{"formula": "dried amorphous SiO2, with strained, exposed Si and 1.4 free OH per nm²", "case": "Al atom (bonded to O and 2 C, and to O of the surface) of intact adsorbed AlMe2(OiPr), coverage 0.69 per nm²", "xc": "r2SCAN ΔSCF on r2SCAN+rVV10 geometries", "remark": "its lab check passed, but had no case like this; one small patch, and a learned potential made the glass; the surface is metastable, as it has a lower form; its calibration, in a metal, may not carry over; at best metastable, as a reacted form is lower", "BE(Al 2p3/2) relative to E_vac of the surface prior to adsorption (single-line experimental calibration) [eV]": 79.82}